zircon-type HfSiO4, Fe-on-Hf substitution (Fe_Hf), charge 0, spin 3, about C1 symmetry, nucleus: O with 1 Si at 1.63 Å, 1 Fe at 2.11 Å and 1 Hf at 2.26 Å, 2.11 Å from the atom with the most spin
functional: PBEsol on HSE06 geometries
remark: the ground state is unsure; not a gapped ground state in this method; the sign means little, as η is near 1
quadrupolar coupling constant χ of oxygen-17: 2.41 MHz

ordered Hf0.5Zr0.5O2 (space group Pc), Sc-on-Hf substitution (Sc_Hf), polar orthorhombic phase, Hf and Zr in alternate (001) planes, charge 0, spin 1/2, about C1 symmetry, nucleus: O with 2 Zr at 2.11 to 2.22 Å, 1 Hf at 2.12 Å and 1 Sc at 2.32 Å, 2.77 Å from the atom with the most spin
functional: r2SCAN on HSE06 geometries
remark: a lower, rearranged state exists
quadrupolar coupling constant χ of oxygen-17: -1.56 MHz
∫(ρ↑ − ρ↓) dV over the atom's Voronoi cell: 0.023 electrons

low quartz (SiO2), Al–Sn complex (Al_Si–Sn_Si), charge +1, spin 1, about C1 symmetry, nucleus: O with 1 Al at 1.81 Å and 1 Sn at 2.05 Å, with the most spin
functional: r2SCAN on HSE06 geometries
remark: HSE06, which gave the structure, may spread the hole too far
quadrupolar coupling constant χ of oxygen-17: -11.9 MHz
∫(ρ↑ − ρ↓) dV over the atom's Voronoi cell: 0.780 electrons

monoclinic ZrO2, Nb–Sc complex (Nb_Zr–Sc_Zr), charge +1, spin 1/2, about C1 symmetry, nucleus: O with 2 Zr at 2.18 to 2.26 Å and 1 Sc at 2.20 Å, with the most spin
functional: r2SCAN on HSE06 geometries
remark: a lower, rearranged state exists
quadrupolar coupling constant χ of oxygen-17: -12.5 MHz
∫(ρ↑ − ρ↓) dV over the atom's Voronoi cell: 0.722 electrons

baddeleyite-type HfO2, S–Ti complex (S_O–Ti_Hf), charge -2, spin 1, on the O site with 3 Hf at a mean 2.08 Å, about C1 symmetry, nucleus: O with 2 Hf at 1.99 to 2.03 Å and 1 Ti at 2.19 Å, 2.19 Å from the atom with the most spin
functional: r2SCAN on HSE06 geometries
quadrupolar coupling constant χ of oxygen-17: 1.14 MHz
∫(ρ↑ − ρ↓) dV over the atom's Voronoi cell: 0.033 electrons

monoclinic Ga2O3, F–Li complex (F_O–Li_Ga), charge +2, spin 3/2, on the Ga site with 4 O at a mean 1.84 Å and the O site with 4 Ga at a mean 2.01 Å, about Cs symmetry, nucleus: O with 1 Li at 1.89 Å and 2 Ga at 1.89 to 2.02 Å, 2.99 Å from the atom with the most spin, mean of 2 alike
functional: r2SCAN on HSE06 geometries
remark: the ground state is unsure
quadrupolar coupling constant χ of oxygen-17: -10.8 MHz
∫(ρ↑ − ρ↓) dV over the atom's Voronoi cell: 0.750 electrons

alpha-Al2O3 (space group R-3c), Hf–Si complex (Hf_Al–Si_Al), charge +1, spin 1/2, about C3 symmetry, nucleus: O with 4 Al at 1.86 to 1.98 Å, 4.95 Å from the atom with the most spin, mean of 3 alike
functional: r2SCAN on HSE06 geometries
remark: this charge is never the stable one
quadrupolar coupling constant χ of oxygen-17: 2.83 MHz
∫(ρ↑ − ρ↓) dV over the atom's Voronoi cell: 0.004 electrons